Calculated properties

r²SCAN predicts that neutral V_Al (next to 1 As and 3 Sb) in In2Al2AsSb3 (space group P3m1) (supercell of 32 atoms) has a mean outward shift of the defect site's first shell of neighbours of -0.105 Å and a largest shift of a host atom of 0.343 Å.
r²SCAN predicts that AgCu5 (space group Cmmm) has a density of states within about 0.2 eV of the Fermi level of 0.285 states/eV per atom.
BLYP predicts that D022 VPd3 (space group I4/mmm) (remark: not the ground state) has a magnetic moment of 0.31 μB/atom.
OFR2 gives the (101) surface of Ir2PdGa3 (space group P4/mmm) (14.0-Å-thick slab) a density of states within about 0.2 eV of the Fermi level of 0.352 states/eV per atom.
PBEsol predicts that the (110) surface of Mn4FePtNi4 (space group P4/m) (18.8 Å film) has a density of states within about 0.2 eV of the Fermi level of 0.796 states/eV per atom, a spin polarisation near the Fermi level of -39.38 % and a largest spin moment on one atom of 3.889 μB.
r2SCAN+SOC gives Ti_Nb in Ta5NbRh2 (space group P-4m2) (substituted fraction x = 1/4) a substitution energy of -0.32 eV.
r²SCAN gives Y2CrCo2Al (space group C2/m) (remark: doubtful: it includes the strain energy of another functional's geometry) a formation energy of -0.07 eV/atom.
PBEsol predicts that Ir substituting for Nb in ilmenite-type LiNbO3 (space group R-3) (1 in 8) has a net spin moment of the cell of 2 μB and a largest spin moment on one atom of 0.882 μB.
HISS+SOC gives the (11-20) surface of K6O2Se (space group P-31m) (6.9-Å-thick slab) (remark: doubtful: it includes the strain energy of another functional's geometry) a surface energy of 0.24 J/m2.
PBEsol+DMFT gives NiPtSi2 (space group Pmn21) a largest lasting moment of a d shell in the paramagnet of 0.039 μB, a largest instantaneous moment of a d shell of 0.981 μB and a mass enhancement of the quasiparticles of 1.082.
PBEsol predicts that Ir_Co in Co2B (space group I4/mcm) (substituted fraction x = 1/16) has a density of states within about 0.4 eV of the Fermi level of 1.021 states/eV per atom, a spin polarisation near the Fermi level of -44.07 %, a net spin moment of the cell of 13.48 μB and a largest spin moment on one atom of 1.183 μB.
mBEEF gives CoMgIn3 (space group Pm-3m) a formation energy of 0.07 eV/atom.
r²SCAN predicts that HgZn2S3 (space group Pmm2) has a lattice constant a of 3.907 Å, a lattice constant b of 11.81 Å and a lattice constant c of 5.595 Å.
PBEsol predicts that Mo_Ta in Sr2ScTaO6 (space group C2/m) (substituted fraction x = 1/4) has a substitution energy of 3.84 eV.
PBEsol predicts that neutral Ca_Sr in SrCaRu2Ge2 (space group P4mm) (24-atom cell, μ_i = μ_i(pure element)) has a formation energy of -0.16 eV.
r²SCAN predicts that Zr_Ca in Ca2Mg3Ir (space group P63/mmc) (substituted fraction x = 1/12) has a density of states within about 0.4 eV of the Fermi level of 0.577 states/eV per atom.